Calculated properties

Task: estimate the PBE result for a (100) slab of CrSi₄W (space group Cmmm) (slab thickness = 4.5 Å) (remark: doubtful).
Answer: work function 4.33 eV

Task: estimate the PBEsol result for a (110) film of GaLi₂PTe (with a thickness of about 10 Å, orientation given in the ordered crystal's own axes).
Answer: work function 4.59 eV

Task: estimate the PBEsol result for a (001) slab of PdSSe (space group P2₁/c) (slab thickness = 11.3 Å).
Answer: work function 5.09 eV

Task: estimate the r2SCAN+rVV10 result for a (001) film of AlN (about 10 Å thick, with B for the outermost Al).
Answer: work function 7.24 eV

Q: What does PBEsol give for a (101̄0) slab of CuMn (space group R3̄m) (slab thickness = 3.5 Å) (remark: doubtful)?
A: The work function is 4.68 eV.

Task: estimate the PBEsol result for the (010) surface of Hf2NiCu (space group Amm2) (4.8 Å film).
Answer: work function 3.81 eV

As measured, Hg (solid, R-3m) has a work function of 4.49 eV (83 to 234 K, photoelectric threshold).
Task: estimate the PBEsol result for a (112̄0) slab of Hg (space group P6/mmm) (slab thickness = 8.4 Å).
Answer: work function 4.04 eV

Task: estimate the vdW-DF-cx result for the (010) surface of W3MoSi8 (space group Cmmm) (7.9 Å film).
Answer: work function 4.45 eV

Q: What does r2SCAN give for a neutral Y-on-I antisite in a sheet of YCI (24-atom cell) (remark: doubtful)?
A: The work function is 4.44 eV.

In experiments on Au (fcc, Fm-3m), the work function is 5.22 eV (single crystal, (100) face).
Task: estimate the RPBE result for a (100) slab of Au (space group I4/mmm) (slab thickness = 5.1 Å).
Answer: work function 4.65 eV

Task: estimate the PW91 result for a (010) film of GeSiTi (about 8 Å thick, orientation given in the ordered crystal's axes, with carbon in place of the outermost germanium).
Answer: work function 3.88 eV

Task: estimate the PBEsol result for a (0001) slab of FOTi (space group R3̄m) (slab thickness = 11.5 Å).
Answer: work function 4.04 eV

Q: What does PBE give for a (100) slab of Ge₂LaPd₂ (space group I4/mmm) (slab thickness = 8.7 Å)?
A: The work function is 3.93 eV.

Task: estimate the LDA result for the (010) surface of WMo4 (space group Fmmm) (6.6 Å film).
Answer: work function 5.03 eV

Task: estimate the WC result for a sheet of SiTe₃Zn (space group R3m) (2-layer) (remark: doubtful).
Answer: work function 4.65 eV

Task: estimate the r2SCAN result for a (001) slab of PY (space group Fm3̄m) (slab thickness = 14.0 Å).
Answer: work function 3.99 eV

Task: estimate the PBEsol result for a (101̄0) slab of AuPt (space group R3̄m) (slab thickness = 4.9 Å).
Answer: work function 5.81 eV

Task: estimate the PBEsol result for a (110) slab of AuCoMn₂ (space group P4/mmm) (slab thickness = 4.2 Å) (remark: not the ground state).
Answer: work function 4.65 eV

Q: What does PBE give for a (110) slab of HfN₂Ti (space group P4/mmm) (slab thickness = 10.9 Å)?
A: The work function is 2.40 eV.

Q: What does optB86b-vdW give for a (110) slab of AgCuPtZn (space group Pmm2) (slab thickness = 11.2 Å) (remark: doubtful: the k-mesh, or the interpolation on it, may be too coarse)?
A: The work function is 5.06 eV.

Experimentally, Ti (phase not stated) has a work function of 4.53 eV (thermionic).
Task: estimate the PBEsol result for the (001) surface of Ti (space group Fm-3m) (10.1 Å film).
Answer: work function 4.11 eV

Q: What does PBEsol give for a (110) slab of MoSi₆W₂ (space group I4/mmm) (slab thickness = 6.8 Å)?
A: The work function is 4.36 eV.

Task: estimate the PBEsol result for the (110) surface of delta′-Ti2N (space group I41/amd) (7.3 Å film).
Answer: work function 3.37 eV

Task: estimate the r2SCAN result for a (010) slab of AuIn₂Sn₂ (space group Fmm2) (slab thickness = 9.7 Å).
Answer: work function 4.17 eV